First-principles data

Crystal, Space group, Case, Theory, Remark, Formation energy [eV]
trigonal MoWSTe3, P3m1, "Mo(S)⁰, relative to the pure elements, supercell of 24 atoms", MACE-MPA-0 (machine-learned potential), doubtful: it includes the strain energy of another functional's geometry, 4.14